Calculated properties

We ran RPBE//rev-vdW-DF2 on the reaction Ru(C6H6)(chd)* → Ru(cyclo[CCHCHCHCHCH])(chd)* + H* on Ru(0001) precovered with 1.3 C6H6 per nm² (1.59 nm² cell, chd: 1,3-cyclohexadiene) (remark: the barrier may be too high, as the path starts above the reactants' lowest state; the clean surface's cell may differ in width) and found that its ETS(covered) − ETS(clean), both relative to the gas phase is 0.55 eV.